Calculated properties

Crystal, Space group, System, Theory, Remark, Result, expt.
P-3m1 Sb2Te(0001) on C2/m CoGe(100), -, -, r²SCAN+rVV10, -, work of separation W_sep 1.23 J m⁻²; shortest interatomic distance across the interface 2.43 Å; contact potential across the interface -0.630 eV, -
"Pt(111)/t-HfO2(001) interface, coincidence cell 3", -, -, r²SCAN+rVV10, -, shortest interatomic distance across the interface 2.04 Å; interface dipole barrier 0.537 eV, -
Pd(111)/PtSe2 monolayer contact, -, -, r²SCAN+rVV10, -, rigid work of separation 1.74 J m⁻²; interfacial spacing 2.19 Å; WF of the contact 5.30 eV; vacuum level with the sheet relative to that without it -0.174 eV, -
"BeTe(110) on a BaCu2O2(101) substrate, coincidence cell 3", -, -, r²SCAN+rVV10 with HSE06 band edges, -, valence-band offset (film minus the substrate) -0.561 eV; conduction-band offset (film minus the substrate) -0.762 eV, -
BiNbO4, "Pnna, #52", -, r2SCAN, -, formation energy per atom -2.3 eV atom⁻¹, -
ZrN(100)/LuVO4(110) interface, -, -, r²SCAN+rVV10, -, shortest interatomic distance across the interface 2.11 Å; interface dipole barrier -2.76 eV, -
Ge/In0.0625Al0.8125Ga0.125As on GaAs(110), -, -, HSE06+SOC, this method failed a lab check: barrier for electrons, conduction-band offset (second layer minus the first layer) 0.120 eV, -
tetragonal YSi2(103)/Ir(100) interface, -, -, r²SCAN+rVV10, -, work of separation W_sep 5.54 J m⁻²; shortest interatomic distance across the interface 2.34 Å; contact potential across the interface -1.42 eV, -
Zr2InN(0001)/rhombohedral Ga2O3(0001) interface, -, -, r²SCAN+rVV10, -, shortest interatomic distance across the interface 2.10 Å; interface dipole barrier 0.691 eV, -
Ag(111)/P(010) interface, -, -, r²SCAN+rVV10, this method failed a lab check: work of separation, work of separation W_sep 0.897 J m⁻², -
AgMg(110) on a rock salt-type VN(001) substrate, -, -, r²SCAN+rVV10, -, work of separation W_sep 1.42 J m⁻²; work of adhesion (capped at twice the metal surface energy) 1.42 J m⁻²; contact angle 72.1 °; interfacial separation 2.25 Å, -
K(100) deposited on AlGa3N4(010) [wurtzite (11-20)], -, -, r²SCAN+rVV10 with HSE06 band edges, this method failed a lab check: a barrier's change between two metals on one substrate, electron injection barrier 1.03 eV; hole injection barrier 2.71 eV, -
Sn(100) on MgO(001) (rock salt structure), -, -, r²SCAN+rVV10, this method failed a lab check: a work of adhesion's change between two substrates, work of separation W_sep 0.450 J m⁻²; work of adhesion (capped at twice the metal surface energy) 0.451 J m⁻²; contact angle 104 °, "Sn on MgO: work of adhesion 0.084 J/m² (single crystal, (111) face, 873 K, liquid metal, from contact angle)"
LaRh2(111)/Li2O(111) interface, -, -, r²SCAN+rVV10, -, shortest interatomic distance across the interface 2.63 Å; interface dipole barrier 1.98 eV, -
GaGeTe on GeBi2Te4, -, -, r²SCAN+rVV10, -, E_bind 13.9 meV/Å²; interlayer spacing 3.72 Å; interfacial dipole step ΔV -0.0917 eV, -
Sc2Ti4O9, "P-3c1, #165", -, r2SCAN, -, negative of the reaction energy with solid Cu 0.00 eV per Cu atom; first-step copper uptake by weight of starting material 0.0 %, -
MnNi3Ge2, "P21/m, #11", -, r2SCAN, -, total magnetic moment per atom 0.0 μ_B/atom, -
TiN(100)/HfS3(001) interface, -, -, r²SCAN+rVV10, this method failed a lab check: work of separation, work of separation W_sep 1.05 J m⁻², -
Pd2B(110)/Bi2Se3(0001) interface, -, -, r²SCAN+rVV10, this method failed a lab check: work of separation, work of separation W_sep 0.919 J m⁻², -
Rb2S(111)/hexagonal MoTe2(0001) interface, -, -, r²SCAN+rVV10, -, work of separation W_sep 0.218 J m⁻²; shortest interatomic distance across the interface 3.59 Å; interface dipole barrier -1.27 eV, -
interface of β-Al0.25Ga1.75O3 with β-Al0.75Ga1.25O3 grown on β-Al0.25Ga1.75O3(−201), -, -, a dielectric-dependent hybrid+SOC, -, conduction-band offset (second layer minus the first layer) 0.407 eV; calculated band gap of the first layer 5.31 eV; calculated band gap of the second layer 5.82 eV, -
"R-3m RbLuSe2(0001) on F-43m GaAs(111)A, fit 2", -, -, r²SCAN+rVV10 with HSE06 band edges, -, valence-band offset (film minus the substrate) 1.04 eV; conduction-band offset (film minus the substrate) 2.39 eV, -
Cr3FeAs4, "Pm, #6", no spin, r2SCAN, -, volume per atom 14 Å³ per atom, -
Gd2BiO2(101) deposited on CaZn2As2(0001), -, -, r²SCAN+rVV10 with HSE06 band edges, this method failed a lab check: a barrier's change between two metals on one substrate; 4f levels left out, electron injection barrier 0.811 eV; hole injection barrier 0.402 eV, -
La4Ga3Ge, "Pmm2, #25", -, r2SCAN, -, ρ_calc 6.24 g/cm^3; E_compound − E_competing phases 15 meV/atom; E_coh per atom 4.29 eV atom⁻¹; DOS at the Fermi level 0.62 per eV per atom, -
Ru(0001)/Pd2Si(11-21) interface, -, -, r²SCAN+rVV10, -, work of separation W_sep 4.19 J m⁻²; shortest interatomic distance across the interface 2.38 Å; contact potential across the interface -0.0749 eV, -
"AlSb(100)/Si(100) interface, coincidence cell 2", -, -, r²SCAN+rVV10, -, shortest interatomic distance across the interface 2.40 Å; interface dipole barrier -0.258 eV, -
Fm-3m KBr(100) on Fddd SrN6(001), -, -, r²SCAN+rVV10, -, work of separation W_sep 0.207 J m⁻²; shortest interatomic distance across the interface 2.80 Å; interface dipole barrier -0.857 eV, -
InSb(110) on a Rb2CaH4(001) substrate, -, -, r²SCAN+rVV10 with HSE06 band edges, -, valence-band offset (film minus the substrate) 0.668 eV; conduction-band offset (film minus the substrate) -3.54 eV, -
I-4 Ni3P(101) on P-4m2 Ga2AsP(100) [zincblende (110)], -, -, r²SCAN+rVV10, this method failed a lab check: work of separation, work of separation W_sep 2.09 J m⁻², -
Sc5Ge3(0001)/CaZn2P2(0001) interface, -, -, r²SCAN+rVV10, -, shortest interatomic distance across the interface 2.51 Å; interface dipole barrier -1.53 eV, -
R-3m PdCoO2(0001) on Pca21 Bi2MoO6(120), -, -, r²SCAN+rVV10 with HSE06 band edges, this method failed a lab check: a barrier's change between two metals on one substrate, electron injection barrier 0.489 eV; hole injection barrier 2.56 eV, -